compound; system; theory; remark; result
rock-salt MgO; (001) film at -1% biaxial strain, space group I4/mmm; DFT-PBEsol; not checked against measurements; computed band gap 4.76 eV
P21/c HfO₂ with 6.25% of the cations replaced by Sc, charge-balanced by O vacancies at 1.56% site concentration; Hf₃₀Sc₂O₆₃ SQS supercell, one configuration, matched to the polar phase's (111) plane at -1% biaxial strain, own lowest-energy orientation; HSE06 on r2SCAN+rVV10 geometries; "not checked against measurements; the monoclinic phase is strongly distorted"; computed band gap (counting any defect levels) 5.37 eV
GaN:Lu (16.7 cat%), layered hexagonal structure with the layers fixed flat; epitaxially strained to the (0001) plane of the wurtzite phase at -2% biaxial strain, single Ga₄₀Lu₈N₄₈ SQS; DFT-PBEsol; the same calculation in HSE06 missed its lab check; computed band gap (counting any defect levels) 1.66 eV
silicon-doped tetragonal-phase Hf₀.₅Zr₀.₅O₂ (P42/nmc), doping level 6.25% of cation sites; zero stress, one Hf₁₅Zr₁₅Si₂O₆₄ special quasirandom structure (SQS); HSE06 on r2SCAN+rVV10 geometries; "not checked against measurements; the tetragonal cell is distorted, and is tetragonal only on average"; computed band gap (counting any defect levels) 5.83 eV